First-principles data

* ordered Hf0.5Zr0.5O2 [#7], nearest-neighbor v_O–Si_Hf pair, polar orthorhombic phase, Hf and Zr in alternate (001) planes, charge -1, spin 1/2, on the O site with 2 Hf and 1 Zr at a mean 2.11 Å, about C1 symmetry, nucleus: Zr with 7 O at 2.09 to 2.29 Å, 3.12 Å from the atom with the most spin: HSE06 f-orbital spin population in the atom's PAW sphere 0.001 electrons